With r2SCAN+rVV10, we obtain for the reaction C4H12NOSi* + H2 → C4H13NOSi + H* at a full inhibitor layer of bis(dimethylamino)dimethylsilane (bound by SiMe2(NMe2)2 + H* → SiC4H12N* + C2H7N; 2.0 per nm²) on amorphous TiO2 with 4.1 OH per 100 Å² of surface (slab cell with a surface area of 1.46 nm²) (remark: this method missed its lab check on layers' densities and losses; one patch of a glass that a learned potential made) a reaction barrier from the adsorbed state of 1.71 eV, a transition-state level, with the zero of energy at the separated reactants of 1.64 eV, a ΔE_r for forming the adsorbed products from the non-interacting reactants of 1.50 eV, a reaction energy to the fully separated products, referenced to the separated reactants of 2.57 eV and a desorption energy of the gaseous by-product of 1.08 eV.
With r2SCAN+rVV10, we obtain for the reaction AsH2C(CH3)3(g) → AsHC(CH3)3* + H* (dissociative adsorption) at neighbouring atoms of two dimers in one row (bare Ge and bare Ge) on clean Ge(001)-(2×1) (lateral cell area of 2.56 nm²) (remark: this method missed its lab check on barriers) an energy barrier measured from the adsorbed state of 0.58 eV, a ΔE‡ measured from the infinitely separated reactants of -0.72 eV and a reverse reaction barrier of 0.92 eV.
Calculations on the etch step (*Si)3SiH + HCl(g) → (*Si)2SiHCl + *SiH (HCl breaking the Si-Si back bond) on (111) surface of silicon with one H atop every top-layer Si atom (A = 1.15 nm² per surface cell) with HSE06-D3(BJ)//r2SCAN+rVV10 (remark: r2SCAN+rVV10 missed its lab check on barriers) yield an energy barrier from the adsorbed state of 1.85 eV, a relative energy of the transition state, with the separated reactants as zero of 1.68 eV, an E_a,rev of 1.68 eV and a max_(i<j) (E_j − E_i) along the reaction path of 1.85 eV.
Calculations on the reaction Ga(CH3)3(g) → Ga(CH3)2* + CH3* (dissociative adsorption; Ga(CH3)2 goes to the As atom and CH3 to the In atom) at two bonded surface atoms (bare In and bare As) on clean InAs(110) (1.57 nm² cell) with RPBE//r2SCAN+rVV10 (remark: r2SCAN+rVV10 missed its lab check on barriers) yield an energy barrier measured from the adsorbed state of 0.34 eV, a ΔE‡ measured from the infinitely separated reactants of 0.47 eV, a reverse reaction barrier of 0.39 eV and a ΔE‡_overall, largest rise from any state to a subsequent one of 0.47 eV.
Calculations on the reaction Si-O + H2 → Si-H + H-O of one molecule with one Si-O bond in borophosphosilicate glass with a 3:2:14 molar ratio of boron to phosphorus to silicon (model composition Si28B6P4O75) (for the bond with the lowest-energy transition state found) with PBE0-D3(BJ) on r2SCAN+rVV10 geometries (remark: barely checked against measurements; the glass is a bond-switching model; probably about 0.2 eV too low, to judge by coupled cluster on molecules; a higher saddle may lie on the way) yield an activation energy E_a from the lowest-energy pre-reaction state at the bond of 1.49 eV.
With optB88-vdW//r2SCAN+rVV10, we obtain for the reaction C2H5S2* + H* → ethanedithiol at a full inhibitor layer of 1,2-ethanedithiol (bound by ethanedithiol + NH2* → C2H5S2* + NH3; 3.4 per nm²) on amorphous Si3N4 with 4.3 NH2 and 4.3 NH per nm² (1.16 nm² cell) (remark: r2SCAN+rVV10 missed its lab check on layers' densities and losses; a lower path may exist; its edge-sharing tetrahedra may be unusually reactive; one patch of a glass that a learned potential made; the products lie above the transition state; the reference surface relaxed to a lower form; the slab has a lower form) an activation energy of 2.27 eV.
With r2SCAN+rVV10, we obtain for the reaction SiH4 → SiH3* + H* (opening one of the surface's Si-O bonds) on amorphous SiO2 after drying, with exposed, strained Si and a free OH coverage of 1.4 per nm² (slab cell with a surface area of 1.45 nm²) (remark: this method missed its lab check on barriers; one patch of a glass that a learned potential made; the slab has a lower form) a reaction barrier from the adsorbed state of 0.34 eV and a transition-state level, with the zero of energy at the separated reactants of 0.04 eV.
With rev-vdW-DF2//r2SCAN+rVV10, we obtain for the reaction N-H* + MoO2Cl2 → N-MoO2Cl* + HCl on AlN(0001), with NH2 on three in four of the top Al atoms and NH3 on the rest (1.00 nm² cell) (remark: r2SCAN+rVV10 missed its lab check on barriers; a higher saddle may lie on the way; a lower path may exist; includes a surface proton's move; other bonds change too; the polar slab has an unscreened field; the saddle may be that of another motion) a reaction barrier from the adsorbed state of 0.66 eV.
With optB88-vdW//r2SCAN+rVV10, we obtain for the reaction C6H11O* + H2O → C6H12O + OH* at a full inhibitor layer of 3-hexyne (bound by hexyne + H* → C6H11*; 2.8 per nm²) on Cu2O(100) slab with 5.6 bridge-bonded OH per nm² (native Cu oxide model) (slab cell with a surface area of 1.43 nm²) (remark: r2SCAN+rVV10 missed its lab check on layers' densities and losses; the adsorbed and transition states count from slightly different forms of the surface; the reference surface relaxed to a lower form) a reaction barrier from the adsorbed state of 0.91 eV.
With RPBE//r2SCAN+rVV10, we obtain for the reaction H* + H* → H2(g) (recombinative desorption) at neighbouring atoms of two dimers in one row (Si-H and Si-H) on hydrogen-passivated silicon (001) 2×1 surface with one As neighbour in the top layer, at the nearest equivalent site not bonded to the reaction site (H-free As, 2.36 nm² cell) (remark: r2SCAN+rVV10 missed its lab check on barriers) an activation barrier of 2.13 eV, a reverse barrier from the adsorbed products of 0.02 eV and an overall kinetic barrier for reaction and desorption (largest cumulative climb between any state and a later one) of 2.13 eV.
Calculations on the reaction O-H* + Ru(acac)2(CO)2 → O-Ru(acac)(CO)2* + Hacac (Ru(acac)2(CO)2 = bis(acetylacetonato)dicarbonylruthenium) on amorphous Ta2O5 with 4.7 OH per 100 Å² of surface (slab cell with a surface area of 1.27 nm²) with optB88-vdW//r2SCAN+rVV10 (remark: r2SCAN+rVV10 missed its lab check on barriers; crowded by its periodic images; one patch of a glass that a learned potential made; the saddle may be that of another motion; the slab has a lower form) yield a reaction barrier from the adsorbed state of 1.42 eV and a transition-state level, with the zero of energy at the separated reactants of -0.49 eV.
With HSE06-D3(BJ)//r2SCAN+rVV10, we obtain for the ligand transfer F* + AlH(CH3)2 → H* + AlF(CH3)2, which hands H to a top Ga atom (originally bonded to 3 F and 2 O) on fluorinated beta-Ga2O3(010), 11.6 F/nm² (A = 1.37 nm² per surface cell) (remark: r2SCAN+rVV10 missed its lab check on barriers; a lower path may exist; the surface is metastable, as it has a lower form) an energy barrier from the adsorbed state of 0.47 eV, a relative energy of the transition state, with the separated reactants as zero of -2.29 eV, a reverse barrier from the adsorbed products of 0.14 eV and an overall barrier height with desorption, max(E_j − E_i) for state j after state i of 1.46 eV.